crystal	space group	case	functional	remark	result
Ta2Nb4CN5	P-6m2	antimony atom occupying a nitrogen lattice site (Sb(N)) (site 1 of 3), substituted fraction x = 1/20	HSE06 hybrid DFT	-	substitution energy 9.92 eV
Zr4GaPN2 (11-20)	P-6m2	6.6 Å thick	PET-OMat-S (machine-learned potential)	-	surface energy 1.60 J/m²
TaNbMoS5Se	P1	-	DFT-LDA	doubtful: it includes the strain energy of another functional's geometry	formation energy -1.11 eV per atom
Sr3Ni3Ga4 (11-20)	R3m	20.5 Å thick	vdW-DF2	doubtful: it includes the strain energy of another functional's geometry	surface energy 0.75 J/m²
K2MgCoH6 (11-20)	P-3m1	5.7 Å thick	GGA-PBEsol	-	surface energy 0.29 J/m²
rock-salt MgSe	-	beryllium atom occupying a magnesium lattice site (Be(Mg)), substituted fraction x = 1/27	HSE06 hybrid DFT	-	substitution energy 2.16 eV
Sc4Pt2AgZn (11-20)	R-3m	7.0 Å thick	HSE06 hybrid DFT	doubtful: it includes the strain energy of another functional's geometry	surface energy 1.28 J/m²
antiperovskite Rb3AuO	Pm-3m	silver atom occupying a gold lattice site (Ag(Au)), substituted fraction x = 1/7	HSE06 hybrid DFT	-	calculated widest gap near the Fermi level 1.021 eV; calculated gap between filled and empty levels 1.021 eV
K6O2Se (11-20)	P-31m	10.3 Å thick	HISS+SOC	doubtful: it includes the strain energy of another functional's geometry	surface energy 0.28 J/m²
Sr2Li3AgAl2Se8	P2	-	GGA-PBEsol	-	volume 23.4 Å³ per atom
CoPtF6 (10-10)	R-3	7.2 Å thick	HISS	-	net magnetic moment 0.47 μB per atom
ZrTiSe2Te2	-	neutral missing selenium atom (V(Se)) in a sheet, supercell size: 36 atoms	r2SCAN meta-GGA	-	calculated gap between filled and empty levels 0.000 eV
SrCaAuAl (110)	Amm2	7.8 Å thick	r2SCAN meta-GGA	-	density of states within about 0.2 eV of the Fermi level 0.639 states/eV per atom
ZrMnRh2	Fm-3m	-	PBEsol+DMFT	-	largest lasting moment of a d shell in the paramagnet 4.024 μB; largest instantaneous moment of a d shell 4.113 μB
Nb5S2 (110)	I4/mmm	11.8 Å thick	GGA-PBEsol	-	work function 4.19 eV
AgInBi (100)	Immm	4.2 Å thick	HSE03	doubtful: it includes the strain energy of another functional's geometry	surface energy 0.47 J/m²
LaHI2	-	neutral missing lanthanum atom (V(La)) in a sheet, supercell size: 64 atoms	HSE06 hybrid DFT	-	height between the outermost atoms 4.389 Å; mean outward shift of the defect site's first shell of neighbours -0.316 Å; largest shift of a host atom 0.316 Å
RuPt2	I4/mmm	-	r2SCAN meta-GGA	-	lattice constant a 2.736 Å; lattice constant c 11.77 Å; density 18.51 g/cm³; mean distance to the nearest neighbour 2.699 Å; shortest distance between two atoms 2.699 Å
In3Ga4As2Sb5	P1	neutral missing arsenic atom (V(As)) (next to 3 Ga and 1 In), supercell size: 28 atoms	HSE06 hybrid DFT	-	calculated gap between filled and empty levels 0.000 eV
TaW6Mo	Cmmm	Cr substituting for Mo, 1 in 4	r2SCAN meta-GGA	-	substitution energy 0.77 eV
Zr2TeSe3	Cm	-	MACE-MPA-0 (machine-learned potential)	-	formation energy -1.08 eV per atom
lacunar spinel Ti4GaS8 (001)	-	4.9 Å thick	r2SCAN meta-GGA	-	density of states within about 0.2 eV of the Fermi level 0.723 states/eV per atom
La2CrGa6	Fm-3m	neutral Ga-on-Cr antisite, 36-atom cell	N12	not the ground state	density of states within about 0.4 eV of the Fermi level 0.491 states/eV per atom; spin polarisation near the Fermi level 11.33 %; largest spin moment on one atom 1.228 μB
Ag2ZnF5	Cmcm	-	SevenNet-0 (machine-learned potential)	-	volume 16.6 Å³ per atom
ScRhCu4	F-43m	lutetium atom occupying a scandium lattice site (Lu(Sc)), substituted fraction x = 1/4	r2SCAN meta-GGA	-	density of states within about 0.4 eV of the Fermi level 0.584 states/eV per atom
Cs2NaLiTeSe	I212121	-	B3LYP	-	calculated band gap 3.56 eV
SrLaCu2Ga12	I4/mmm	-	AM05	doubtful: it includes the strain energy of another functional's geometry	energy of mixing from SrCuGa6 and LaCuGa6 in the P4/mmm structure 2.165 meV/atom
Sr2PdGa10	I4/mmm	-	BEEF-vdW	-	density of states within about 0.4 eV of the Fermi level 0.292 states/eV per atom
TiNi2Cu (110)	P4/mmm	6.4 Å thick	GGA-PBEsol	-	density of states within about 0.2 eV of the Fermi level 0.488 states/eV per atom
PtCu2 (10-10)	P-3m1	9.2 Å thick	r2SCAN+D3(BJ)-ATM+SOC	-	surface energy 2.12 J/m²
CoCuAl2	Fm-3m	neutral aluminum on the copper site (Al(Cu)), supercell size: 32 atoms	GGA-PBEsol	-	density of states within about 0.4 eV of the Fermi level 0.488 states/eV per atom
Sr2BiNbO6	R3	neutral O interstitial, 30-atom cell	TASK	-	onset of strong absorption (10 per μm) 3.949 eV; reflectance at 589 nm 14.54 %; refractive index at 589 nm 2.231; extinction coefficient at 589 nm 0.056; refractive index at 193 nm 2.211; extinction coefficient at 193 nm 1.001